Simulation summary

| formula | space group | system | theory | remark | result |
|---|---|---|---|---|---|
| Mo | Im-3m | (100) cleavage through a layer of substitutional Hf on Mo sites, Γ_Hf = 2.52 nm⁻² (1 per 4 primitive 2D cells), cell charge q = 0, cleaved between atomic planes spaced by 1.58 Å | RPBE on rescaled r2SCAN geometries | the same calculation in r2SCAN missed its lab check; may be of another magnetic state | relaxed ΔW_sep per Hf atom (bulk-to-surface E_seg, negative if embrittling) -0.66 eV; relaxed (W_sep − W_sep,pure)/W_sep,pure -4.4 % |
| ordered Ga0.75Al0.25P | P-43m | N interstitial (N_i), chemically ordered alloy | r2SCAN with HSE06 band edges | a lower state may be missing | ZPL (h⁺ capture at q = -1) 1.27 eV; reorganization energy for hole capture by the q = -1 defect 0.44 eV; average vibrational quantum for hole capture by a center of charge -1 49 meV; lower limit of the Huang-Rhys parameter for hole capture at q = -1 9.0; classical barrier for nonradiative hole capture in charge state -1 0.39 eV; free-to-bound emission linewidth at 300 K (hole capture in charge state -1) 0.40 eV |
| low-cristobalite SiO2(101) (single-silanol coverage: 4.9 nm⁻²) | - | band of the antisymmetric C-H stretch of CH3 bonded to C (12 modes per cell) at the reacting site after the step O-H* + Hf(OiPr)4 → O-Hf(OiPr)3* + iPrOH, A_cell = 1.6 nm² | r2SCAN+rVV10 | the product may have lower forms | avg. bond length (stretching bonds) 1.093 Å; Cartesian force constant of the bonded pair projected onto the bond axis 29.8 eV/Å² |
| Ge vacancy near the interface of HfO2/SiO2 on Si0.75Ge0.25(001) strained in-plane to Si | - | distance into Si0.75Ge0.25 from interface 4 of 7.3 Å, interface 4 being the lower (001) face of Si0.75Ge0.25 against SiO2, neighbours 1 Ge + 3 Si | HSE06 hybrid DFT | one site in one model; the defect moves or rebonds away from this site | net spin moment of the cell at charge 0 0.00 μB; shortest Si-Si distance across the vacancy in charge state 0 2.41 Å |
| cubic Y2O3 | Ia-3 | O–Zr defect pair (O_i–Zr_Y), -1 charge state, on the yttrium site with 6 oxygen neighbors between 2.25 and 2.33 Å | r2SCAN meta-GGA | - | mean Bader charge per atom for 3 O atoms lying 3.5 Å from the defect center -1.45 e; mean Bader charge per atom for 2 Y atoms lying 3.7 Å from the defect center 2.19 e; QTAIM charge of a single O atom 5.0 Å away from the defect centre -1.47 e; QTAIM charge of a single O atom 5.3 Å away from the defect centre -1.47 e; QTAIM charge of a single Y atom 5.4 Å away from the defect centre 2.20 e |
| reaction Ni(tmeda)Cl2* → Ni(tmeda)Cl* + Cl* on Ni/Si-terminated NiSi(111) precovered with 2.6 N(CH3)2 per nm² | - | 1.54 nm² cell, tmeda: tetramethylethylenediamine | harmonic transition-state theory on rev-vdW-DF2 | this method missed its lab check on clean surfaces' barriers; the barrier may be too high, as the path starts above the reactants' lowest state; any barrier to entering the layer is left out; may be too fast, as any rise to the separated fragments isn't counted | common logarithm of the reaction probability per surface collision from the gas phase at 300 °C, layer blocking not included -2.8 |
| bare (001) surface of monoclinic HfO2 | - | surface O atom (bonded to 2 Hf, and to Ru of the adsorbate; level with the adsorbate-free surface's top heavy atom) beside intact adsorbed Ru(EtCp)2, coverage 0.95 × 10¹⁴ cm⁻² | r2SCAN on r2SCAN+rVV10 geometries | the surface is metastable, as it has a lower form; partly dissociated, with a bond stretched by over 18%; a bond of the surface opens | Q_Bader of O (ground state) -1.25 e; final-state Bader charge of O, including the core-hole charge -0.77 e |
| the transition state of the gas-phase insertion Nb(CH3)3Cl2 + SiF2 → Nb(SiF2CH3)(CH3)2Cl2 | - | singlet path | ωB97X-D3(BJ) | - | r(Nb–C) for the bond being broken 2.13 Å; Mayer bond order of the scissile niobium–carbon bond 1.13; Nb···Si separation in the nascent bond 3.92 Å; Mayer bond order of the forming Nb-Si bond 0.07; Si···C separation in the nascent bond 3.39 Å; Mayer bond order of the forming Si-C bond 0.00 |
| V_Si near the Si3N4/Si(111) interface | - | Δz = 7.0 Å into Si from interface 1, site with coordination 4 (all Si) | HSE06 hybrid DFT | one site in one model | net spin moment of the cell at charge -2 0.00 μB; shortest Si-Si distance across the vacancy in charge state -2 2.98 Å |
| initially bare α-Al2O3(1-102), after replacing 1.6 O per nm² by 2 Br each | - | 1.22 nm² cell | r2SCAN+rVV10 | a rebuilt layer, which a real surface needn't reach | ΔE_vac vs. the unmodified surface (referenced to the potential deep in the slab) 0.79 eV |
| B adatom on Ti(0001) | - | - | GGA-PBEsol | not checked against measurements; the adatom is metastable, as it's lower once it enters or rearranges the surface; the program warned about an electronic state | ΔE_ads from the free atom (negative = exothermic) -5.977 eV |
| hexagonal La2O3 | P-3m1 | C at the O position (CO), spin-polarized, total moment 2 μB at charge state +2 and 1 μB at charge state +1 | r2SCAN + one-dimensional multiphonon theory with HSE06 coupling | one charge is never the lowest (negative U); from an extrapolated curve; other routes probably dominate; such values missed their lab check badly, and real capture can be far faster | direct multiphonon electron capture cross-section at 300 K, charge state +2 9.2e-17 cm² |